Cl-terminated Si(100)-(2×1), one Cl per dimer atom, etch step Cl2(g) → Cl (held as an anion, near the surface but with no covalent bond to it) + Cl (on the site's own Si and its neighbour Si), with the surface's Si-Si (the named bond) parted (the first reaction of Cl2 near the Si-Si dimer bond of (*Ge)2(*SiCl)SiCl; Ge in place of two of the site's Si neighbours), 1.18 nm² surface cell | rev-vdW-DF2//r2SCAN+rVV10 (remark: r2SCAN+rVV10 missed its lab check on barriers; another bond may react more easily) | Ea from the adsorbed state 0.55 eV | saddle-point energy relative to the separated reactants 0.39 eV | activation energy of the reverse reaction 0.56 eV | overall energy barrier (largest energy rise from any state to any later state) 0.55 eV
amorphous SiO2 with 4.1 OH per nm², reaction MeSH → SMe* + H* (by S-H scission, opening one of the surface's Si-O bonds; MeSH = methanethiol), 1.45 nm² cell | HSE06-D3(BJ)//r2SCAN+rVV10 (remark: r2SCAN+rVV10 missed its lab check on barriers; a lower path may exist; one patch of a glass that a learned potential made; the slab has a lower form) | activation barrier relative to the adsorbed state 1.82 eV | ΔE‡ relative to the separated reactants 1.06 eV
otherwise H-covered Si(001)-2×1, with its top two layers of Ge, reaction B2H6(g) → BH3* + BH3(g) (dissociative adsorption) at the two atoms of one dimer (bare Ge and bare Ge), 2.36 nm² cell | HSE06-D3(BJ)//r2SCAN+rVV10 with a ωB97M-V cluster correction (remark: r2SCAN+rVV10 missed its lab check on barriers; a lower path may exist; the products lie above the transition state; the saddle covers only part of the step) | Ea from the adsorbed state 0.73 eV | ΔETS with reactants at infinite separation as reference 0.33 eV | overall energy barrier including desorption (largest rise from any state to a later one) 0.99 eV
amorphous Si3N4 with 4.3 F and 4.3 NH per nm², reaction RuO4 → RuO4* (in which the surface's N-Si bond parts), 1.16 nm² cell | rev-vdW-DF2//r2SCAN+rVV10 (remark: r2SCAN+rVV10 missed its lab check on barriers; its edge-sharing tetrahedra may be unusually reactive; one patch of a glass that a learned potential made; the slab has a lower form) | activation barrier relative to the adsorbed state 1.05 eV | ΔE‡ relative to the separated reactants 0.58 eV